- methylated amorphous SiO₂ with 2.8 Si-CH₃/nm² and 1.4 OH/nm² (model of SiOCH), reaction CHO2* + H2 → HCOOH + H* at a full inhibitor layer of HCOOH (bound by HCOOH + OH* → CHO2* + H2O; 1.4 per nm²), 1.45 nm² cell, gas at 10 Pa: transition-state theory on optB88-vdW//r2SCAN+rVV10 (remark: r2SCAN+rVV10 missed its lab check on layers' densities and losses; one patch of a glass that a learned potential made; the slab may have a lower form) Arrhenius activation energy referenced to the adsorbed state at 250 °C 1.89 eV, log10 k_fwd (k_fwd in s⁻¹, adsorbed reactant) at 250 °C -9.1, log10 of the rate constant of the reverse reaction in s⁻¹ at 250 °C 1.7, base-10 logarithm of the reactive sticking coefficient, 250 °C -20.8
- bimolecular gas-phase exchange Al(CH₃)₃ + AlI₃ → Al(CH₃)₂I + Al(CH₃)I₂: PBE0-D3(BJ)//ωB97X-D3(BJ) (remark: not checked against measurements) ΔH of reaction at 298 K -30.3 kJ/mol
- interstitial H in amorphous In-Zn oxide (In:Zn = 1:5), 150-atom sample no. 4: r2SCAN (remark: a learned potential made the glass; the activation energy is too high, to judge by measurements) migration energy for long-range transport measured from the global-minimum site, charge state +1 1.10 eV
- amorphous MoO₃ with 4.1 OH/nm² (model of the native oxide on Mo), reaction Hf(OtBu)4 → HfC16H36O4(H)* (in which the surface's O-H bond parts, with what it took from the surface in brackets; Hf(OtBu)4 = tetrakis(tert-butoxo)hafnium), 1.46 nm² cell: optB88-vdW//r2SCAN+rVV10 (remark: not checked against measurements; one patch of a glass that a learned potential made) reaction energy with the products still adsorbed and the surface annealed, referenced to the separated reactants -2.48 eV
- dissociation of gaseous SbBr into Sb and Br atoms: r2SCAN-D4//ωB97X-D3(BJ) (remark: not checked against measurements) bond dissociation energy at 0 K 2.76 eV
- polar orthorhombic (Pca21) ZrO2, clamped to the polar phase's (111) plane at +2% biaxial strain, in its own lowest orientation: r2SCAN+rVV10 (remark: not checked against measurements) calculated band gap 4.38 eV
- melt-quenched amorphous InGaZnO₄ (quench rate 270 K/ps), In atom (bonded to 5 O at 2.06 to 2.31 Å), defect-free, quenched sample 7: LAK on r2SCAN geometries (remark: such values missed their lab check, which had only other elements; a learned potential made the glass) ¹¹⁵In quadrupolar coupling constant C_Q -210 MHz
- reaction NH* + O* → OH* + N* on Al-terminated θ-CuAl2(001): RPBE//rev-vdW-DF2 activation energy E_a (reference: reactants adsorbed separately) 1.91 eV
- reaction TaF5(g) + 4/3 (CH3)2NNH2(g) → TaN(s) + 5/3 HCN(g) + CH4(g) + 5 HF(g): RPBE//rev-vdW-DF2 (remark: this method missed its lab check, putting depositions too far uphill) ΔE_el for the reaction 4.21 eV, free energy of reaction, ΔG_r, at 200 °C and a partial pressure of 1 bar for each gas 0.32 eV, free energy of reaction, ΔG_r, at 300 °C and a partial pressure of 1 bar for each gas -0.40 eV, free energy of reaction, ΔG_r, at 400 °C and a partial pressure of 1 bar for each gas -1.13 eV
- tetragonal TlCu₂S₂ (I4/mmm), r2SCAN structure: HSE06 + Boltzmann transport with a constant mean free path (remark: the same calculation in r2SCAN missed its lab check; so anisotropic that a polycrystal's value can lie far from the mean) apparent carrier density 1/(e·abs(⟨R_H⟩)) at 295 K 1.49 ×10²² cm⁻³, Hall mobility per nm of mean free path at 295 K 1.92 cm²/Vs
- rhombohedral La₂Ir₇ (R3̄m), r2SCAN structure: r2SCAN + Boltzmann transport with a constant relaxation time (remark: this method missed its lab check on Hall coefficients for a constant mean free path) ordinary low-field Hall coefficient R_H for B ∥ a at 295 K (negative for electrons) 3.94 ×10⁻¹⁰ m³/C, weak-field ordinary Hall constant at 295 K for a c-axis field (positive if hole-like) 2.67 ×10⁻¹⁰ m³/C, directionally averaged low-field Hall coefficient R_0 at T = 295 K 3.52 ×10⁻¹⁰ m³/C
- wurtzite Al₀.₆₇Sc₀.₃₃N doped with 16.7% In on the cation sites, stress-free, one quasi-random Al24Sc16In8N48 cell, single domain: r2SCAN+rVV10 (remark: not checked against measurements) elastic stiffness constant C11 283 GPa, elastic stiffness constant C12 143 GPa, elastic stiffness constant C13 127 GPa, elastic stiffness constant C33 206 GPa, elastic stiffness constant C44 88 GPa
- ZrIr (Cmcm): RPBE + Boltzmann transport (remark: the same calculation in r2SCAN missed its lab check) ρ_a(673 K), phonon-limited 19.3 μΩ·cm, electron-phonon resistivity at 673 K along [010] 105 μΩ·cm, electron-phonon resistivity at 673 K along [001] 37.5 μΩ·cm, ρ_ph,avg at 673 K (average over directions) 34.0 μΩ·cm
- Ruddlesden-Popper Sr₃Ti₂O₇ with 1 La_Sr + 1 Na_Sr in a supercell of 2 formula units, lowest arrangement found, stress-free, space group P1, the ideal Ruddlesden-Popper cell's axes a ≤ b, single domain at 0 K and fixed strain: PBEsol (remark: the same calculation in r2SCAN+rVV10 missed its lab check; the cell is polar, so this may be a frozen ferroelectric's response) orientationally averaged static dielectric constant 90.3, ε_s along a 126, static permittivity in the b direction 123, static permittivity parallel to the c axis 22.1
- reaction of adsorbed cyclo[C(CHCH)CH(O)CHCHCHCH] with adsorbed O to adsorbed cyclo[C(CHC)CH(O)CHCHCHCH] and OH on Ru(101̄5): harmonic transition-state theory on optB88-vdW//rev-vdW-DF2 (remark: the same calculation in rev-vdW-DF2 missed its lab check on barriers) log₁₀(k_1/s⁻¹), forward step, per site with θ = 1 for each adsorbed reactant, T = 200 °C -0.7, log₁₀(k_1/s⁻¹), forward step, per site with θ = 1 for each adsorbed reactant, T = 300 °C 1.7, log₁₀(k_1/s⁻¹), forward step, per site with θ = 1 for each adsorbed reactant, T = 400 °C 3.4, lg(k_rev/s⁻¹) at 300 °C, site-normalised, unit coverages -1.9
- Si₀.₅Ge₀.₅(100)-(2×1) with its dimer atoms each bearing one Cl, etch step (*Si)SiCl3 → *SiCl + SiCl2(g) (SiCl2 leaving; once the site has reacted with 2 HCl), 1.22 nm² cell: ωB97M-V//r2SCAN+rVV10 (remark: r2SCAN+rVV10 missed its lab check on desorption; includes the strain of a crowded layer; one random arrangement of the alloy) net reaction energy after product desorption 1.29 eV, desorption energy (E_des) of the gas-phase product 0.20 eV